DFT results

Rb2Te5 (C2/m), neutral tellurium vacancy (3-fold site), 28-atom simulation cell, Rb-rich chemical potentials by DFT (r2SCAN) → formation enthalpy -0.30 eV
ScSeS (P-1), (100) surface, 11.2 Å film by DFT (r2SCAN) → calculated minimum direct band gap 0.963 eV
K3CuC4N4 (R3c), boron atom occupying a carbon lattice site (2-fold site), 1 of 8 replaced by mTASK → net spin magnetization integrated over the cell 1 Bohr magnetons, largest local spin magnetic moment μ_spin 0.300 Bohr magnetons
LuAlNb2O8 (P1), neutral Nb vacancy (5-fold site), 36-atom cell by DD-PBE0 → calculated largest energy gap near the Fermi level 3.459 eV, calculated E_gap (HOMO-LUMO) 3.459 eV, net spin magnetization integrated over the cell 5 Bohr magnetons, largest local spin magnetic moment μ_spin 1.403 Bohr magnetons
A15 Zr3Au (Pm-3n) by DFT (PBEsol) → density of electronic states g(E) within roughly 0.4 eV on either side of the Fermi level 1.035 states/eV per atom
ordered In0.25Al0.75P (R3m), neutral indium-on-phosphorus antisite (site 1 of 4), 32-atom supercell, referenced to the pure elements by DFT (PBEsol) (remark: doubtful) → formation enthalpy 2.71 eV
Zr3FeAl3Si2 (P-62m) by hybrid DFT (HSE06) → density of electronic states g(E) within roughly 0.2 eV on either side of the Fermi level 0.436 states/eV per atom
Cu2HgGeS3Se (Cm) by MACE-MPA-0 (machine-learned potential) → lowest optical phonon frequency at Γ (imaginary shown as negative) 38.80 cm⁻¹
LiFeN (Pmn2_1) by N12 → density of electronic states g(E) within roughly 0.2 eV on either side of the Fermi level 0.359 states/eV per atom
BeAg2SnS4 (I-42m), (100)-oriented surface, thickness t = 5.2 Å by DFT (r2SCAN) → E_surf 0.69 J/m²
Cu3AlTe4 (P-43m) by rVV10 → density of electronic states g(E) within roughly 0.4 eV on either side of the Fermi level 0.504 states/eV per atom
FeRh2Al3 (P4/mmm), (110)-oriented surface, thickness t = 6.2 Å by DFT (PBEsol) → density of electronic states g(E) within roughly 0.2 eV on either side of the Fermi level 0.680 states/eV per atom, spin polarisation near the Fermi level -41.66 %, largest local spin magnetic moment μ_spin 2.104 Bohr magnetons
YPd2Si2, (100)-cut slab, ~8 Å thick, outermost Pd replaced by Au by hybrid DFT (HSE06) → work function φ 4.46 eV
CdHg2S2Se (Cmc21), (010) surface, 7.3 Å film by DFT (r2SCAN) → E_vac − E_VBM 5.86 eV
Pb7Ge5O16 (Pm) by MACE-MPA-0 (machine-learned potential) (remark: doubtful: it relaxed to a cell whose proportions differ from the given one's by over 8%) → formation energy -1.21 eV atom⁻¹
Fe2CoGaC (P2/m), mercury atom occupying a gallium lattice site, 1 of 6 replaced by optPBE-vdW → density of electronic states g(E) within roughly 0.4 eV on either side of the Fermi level 1.019 states/eV per atom, spin polarisation near the Fermi level -32.52 %, net spin magnetization integrated over the cell 14.29 Bohr magnetons, largest local spin magnetic moment μ_spin 1.373 Bohr magnetons
Co3Ni3GeSi5 (Pmm2) by DFT (PBEsol) → net magnetization 0.11 μB per atom
Heusler HfNi2Al (Fm-3m), (110)-oriented surface, thickness t = 8.5 Å by DFT (PBEsol) → density of electronic states g(E) within roughly 0.2 eV on either side of the Fermi level 0.575 states/eV per atom
Au2AgInSb (P3m1), neutral antimony-on-indium antisite, 30-atom supercell, referenced to the pure elements by DFT (r2SCAN) → formation enthalpy 0.62 eV
Ca2PN3 (Cmce), (001)-oriented surface, thickness t = 16.8 Å by DFT-LDA → electron affinity χ 1.92 eV
NbW2 (P-3m1) by MACE-MPA-0 (machine-learned potential) → formation energy -0.07 eV atom⁻¹
SrHfO3 (Cmcm), scandium atom occupying a strontium lattice site (8-fold site), 1 of 8 replaced by SOGGA → calculated largest energy gap near the Fermi level 3.698 eV, calculated E_gap (HOMO-LUMO) 0.000 eV; vs experiment: undoped SrHfO3 (cubic perovskite, Pm-3m): band gap = 6.1 eV
ordered SrCuInSe1.5S1.5 (Cm) by DFT (r2SCAN) → formation energy -1.12 eV atom⁻¹
PtAgCu5Al (R3m) by DFT (PBEsol) → volume per atom 12.9 A^3/atom
Mn2Fe2Co3 (I4/mmm), (001)-oriented surface, thickness t = 9.9 Å by DFT (r2SCAN) → mean NN distance 2.474 Å, film thickness t from the outermost nuclear positions 8.930 Å, minimum interatomic distance 2.434 Å
LiFeAl2O6 (C2/m) by GW (G0W0 from r2SCAN) (remark: not the ground state) → calculated band gap 2.71 eV
SnZrPtSTe4Se (Cm) by DFT (PBEsol) → Pt–neighbour distance averaged over the 6 closest atoms 2.651 Å, Zr–neighbour distance averaged over the 6 closest atoms 2.804 Å
NaTl2AlF6 (Fm-3m), neutral aluminum vacancy, 40-atom supercell, referenced to the pure elements by hybrid DFT (HSE06) → formation enthalpy 12.80 eV
ordered Cd0.8Hg0.2O (C2/m), (100)-oriented surface, thickness t = 9.6 Å by r2SCAN+D3(BJ) → calculated band gap 0.00 eV
Ga3Al2N2P3 (I-4m2), (100)-oriented surface, thickness t = 5.4 Å by DFT (PBEsol) → E_vac − E_VBM 4.85 eV
Zr2NbIn, (110) film, about 12 Å thick, with Pb for the outermost In by hybrid DFT (HSE06) → density of electronic states g(E) within roughly 0.2 eV on either side of the Fermi level 0.826 states/eV per atom
Ti2NbFe (Cmmm) by DFT (PBEsol) → cell parameter a 4.169 Å, lattice constant b 4.182 Å, lattice parameter c 6.751 Å, volumetric mass density 6.898 g/cm3, mean NN distance 2.611 Å, Fe–neighbour distance averaged over the 8 closest atoms 2.536 Å